With PBEsol, we obtain for a 4-atom Bi cluster on CH3-terminated Si(111), with one CH3 per top-layer Si atom (adsorbed without reacting with the surface) (remark: the same calculation in r2SCAN+rVV10 missed its lab check) an energy of the non-flat (heaped or upright) geometry referenced to the flat-lying geometry of -1.87 eV.